[HSE06 with spin–orbit coupling] AlSb₀.₂₅As₀.₇₅/GaSb₀.₅₆₂₅As₀.₄₃₇₅ (substrate: InP(001)): electron barrier from the first layer into the second = -0.143 eV, hole barrier from the first layer into the second = -0.664 eV, calculated first layer's gap = 1.500 eV, calculated second layer's gap = 0.693 eV
[r2SCAN+rVV10 with HSE06 band edges] ZrSiSe/monolayer arsenene contact (remark: this method failed a lab check: a barrier's change between two contacts, against spectra): electron barrier = 1.359 eV, hole barrier = 0.746 eV
[r2SCAN+rVV10 with HSE06 band edges] NiGe(101) [Pnma] on top of PbI₂(0001) [P6₃mc] [4H polytype] (remark: this method failed a lab check: a barrier's change between two metals on one substrate): hole barrier = 2.08 eV
[r2SCAN+rVV10] PtCoO₂(0001) [R3̄m] on Ba₂Bi₂O₅(100) [P2₁/c] (remark: this method failed a lab check: work of separation): work of separation = 2.17 J/m²